RPBE//r²SCAN+rVV10 gives an inhibitor layer of acetic acid (bound by AcOH → C2H3O2* + ½ H2) on clean W(110) (lateral cell area: 1.48 nm²) (remark: r2SCAN+rVV10 missed its lab check on layers' densities and losses) a saturation coverage θ_sat (filled until no sites remain or further molecules gain over 1.6 eV less than the first) of 6.7 molecules per nm².

RPBE//r²SCAN+rVV10 predicts that an inhibitor layer of octylphosphonic acid (bound by OctPO3H2 → PC8H18O3* + ½ H2) on clean Cu(111) (lateral cell area: 1.48 nm²) (remark: r2SCAN+rVV10 missed its lab check on layers' densities and losses) has a saturation coverage θ_sat (filled until no sites remain or further molecules gain over 1.4 eV less than the first) of 4.7 molecules per nm².

RPBE//r²SCAN+rVV10 gives an inhibitor layer of trimethoxy(propyl)silane (bound by Si(nPr)(OMe)3 → SiC5H13O2* + CH2O* + ½ H2) on clean Mo(110) (lateral cell area: 1.54 nm²) (remark: r2SCAN+rVV10 missed its lab check on layers' densities and losses; the first product reacted further) a saturation coverage θ_sat (filled until no sites remain or further molecules gain over 1.5 eV less than the first) of 1.3 molecules per nm².

rev-vdW-DF2//r²SCAN+rVV10 gives an inhibitor layer of chlorotrimethylsilane (bound by SiMe3Cl + H* → SiC3H9* + HCl) on amorphous HfO2 surface bearing 6.7 OH groups per nm² (lateral cell area: 1.19 nm²) (remark: r2SCAN+rVV10 missed its lab check on layers' densities and losses; one patch of a glass that a learned potential made) a saturation coverage θ_sat (filled until no sites remain or further molecules gain over 0.5 eV less than the first) of 2.5 molecules per nm².

HSE06-D3(BJ)//r²SCAN+rVV10 predicts that an inhibitor layer of benzenethiol (bound by PhSH + NH2* → C6H5S* + NH3) on a-Si3N4 with an areal density of 4.3 per nm² for NH2 and 4.3 per nm² for NH (lateral cell area: 1.16 nm²) (remark: r2SCAN+rVV10 missed its lab check on layers' densities and losses; one patch of a glass that a learned potential made; the slab has a lower form; this layer may not form) has a saturation coverage θ_sat (filled until no sites remain or further molecules gain over 0.6 eV less than the first) of 3.4 molecules per nm².

HSE06-D3(BJ)//r²SCAN+rVV10 predicts that an inhibitor layer of tris(dimethylamino)(methyl)silane (bound by SiMe(NMe2)3 + H* → SiC5H15N2* + C2H7N) on amorphous Al2O3 surface bearing 7.2 OH groups per nm² (lateral cell area: 1.11 nm²) (remark: r2SCAN+rVV10 missed its lab check on layers' densities and losses; one patch of a glass that a learned potential made; the full layer is bonded otherwise than a lone molecule; the slab has a lower form) has a saturation coverage θ_sat (filled until no sites remain or further molecules gain over 0.7 eV less than the first) of 1.8 molecules per nm².

ωB97M-V//r²SCAN+rVV10 gives an inhibitor layer of methanesulfonic acid (bound by MeSO3H + OH* → CH3SO3* + H2O) on amorphous SiO2 surface bearing 4.1 OH groups per nm² (lateral cell area: 1.45 nm²) (remark: r2SCAN+rVV10 missed its lab check on layers' densities and losses; one patch of a glass that a learned potential made; the slab has a lower form) a saturation coverage θ_sat (filled until no sites remain or further molecules gain over 0.7 eV less than the first) of 3.4 molecules per nm².

RPBE//r²SCAN+rVV10 predicts that an inhibitor layer of pinacolborane (bound by HBpin → BC6H12O2* + ½ H2) on bare Ru(0001) (1.57 nm² cell) (remark: r2SCAN+rVV10 missed its lab check on layers' densities and losses) has a saturation coverage θ_sat (filled until no sites remain or further molecules gain over 1.6 eV less than the first) of 2.5 molecules per nm².

optB88-vdW//r²SCAN+rVV10 predicts that an inhibitor layer of butanal (bound by butanal + H* → C4H9O*) on m-ZrO2(-111) hydroxylated with 4.5 bridging OH nm⁻² (lateral cell area: 1.33 nm²) (remark: r2SCAN+rVV10 missed its lab check on layers' densities and losses) has a saturation coverage θ_sat (filled until no sites remain or further molecules gain over 0.5 eV less than the first) of 3.0 molecules per nm².

optB88-vdW//r²SCAN+rVV10 gives an inhibitor layer of butylphosphonic acid (bound by BuPO3H2 + OH* → PC4H10O3* + H2O) on amorphous TiO2 with 4.1 OH per nm² (1.46 nm² cell) (remark: r2SCAN+rVV10 missed its lab check on layers' densities and losses; one patch of a glass that a learned potential made) a saturation coverage θ_sat (filled until no sites remain or further molecules gain over 1.1 eV less than the first) of 3.4 molecules per nm².

ωB97M-V//r²SCAN+rVV10 gives an inhibitor layer of butylphosphonic acid (bound by BuPO3H2 + OH* → PC4H10O3* + H2O) on amorphous MoO3 with 4.1 OH per nm² (a model of molybdenum's native oxide) (1.46 nm² cell) (remark: r2SCAN+rVV10 missed its lab check on layers' densities and losses; one patch of a glass that a learned potential made; sensitive to the site; some protons have moved) a saturation coverage θ_sat (filled until no sites remain or further molecules gain over 0.5 eV less than the first) of 3.4 molecules per nm².

r²SCAN+rVV10 predicts that an inhibitor layer of butanal (bound by butanal → C4H7O* + ½ H2) on clean (100)-oriented TiN surface (lateral cell area: 1.78 nm²) (remark: this method missed its lab check on layers' densities and losses) has a saturation coverage θ_sat (filled until no sites remain or further molecules gain over 0.7 eV less than the first) of 5.6 molecules per nm².